At the r²SCAN+U level, monoclinic Bi$_{4}$Al$_{7}$CrO$_{18}$ (P2) shows a hole effective density of states (Nv) at 300 K of 2.3e+20 cm⁻³, a VB1–VB2 splitting in the spin channel of the VBM of 0.00 eV and an energy distance to the opposite-spin VBM of 0.78 eV.
According to r²SCAN+rVV10, triclinic C$_{12}$H$_{12}$N$_{10}$NiO$_{4}$S$_{2}$ (P$\bar{1}$) has a n(N 2p) per atom summed over filled states of 3.3, a normalized first moment of the occupied N 2p projected density of states about the VBM of -5.00 eV, a n(H 1s) per atom summed over filled states of 0.5, a normalized first moment of the occupied H 1s projected density of states about the VBM of -7.29 eV, a n(S 3p) per atom summed over filled states of 4.3 and a normalized first moment of the occupied S 3p projected density of states about the VBM of -1.71 eV.
According to r2SCAN, tetragonal NiB (I4$_{1}$/amd) has a L* of 78, an a* value of -1, a color parameter b* of 3 and a C*$_{ab}$ of 3.
At the r²SCAN+rVV10 level, Cd4GeSe6 (Cc) shows a m$_{e}$* of 0.18 m0.
At the r2SCAN level, monoclinic Ba$_{2}$In$_{3}$Ge (Cm) shows a V$_{zz}$(Ge) of -3.48 ×10²¹ V/m², an EFG asymmetry parameter η at the Ge site of 0.47, an absolute value of eQV_zz/h at the germanium nucleus of 16.5 MHz and a highest zero-field quadrupole resonance frequency of the Ge nuclei of 2.70 MHz.
According to r2SCAN, Co3NiAs4 (Pm) has a D(E$_{F}$) of 0.37 per eV per atom.
According to r2SCAN, tetragonal Y$_{4}$CON$_{2}$ (I4/mmm) has a ρλ along the worst axis of 369 ×10⁻¹⁶ Ω m².
According to r²SCAN+U shifted to the HSE06 gap, orthorhombic Bi$_{3}$FeO$_{6}$ (Cmc2$_{1}$) has a direct absorption edge (α = 1 μm⁻¹) of 3.47 eV, a computed E$_{onset}$ − E$_{g}$ of 0.41 eV, a direct absorption edge (α = 10 μm⁻¹) of 3.84 eV, a direct optical absorption coefficient α at λ = 589 nm of 0.00 per μm and a limiting efficiency of a 0.5-micrometre-thick solar cell based on the direct absorption spectrum of 1.1 %.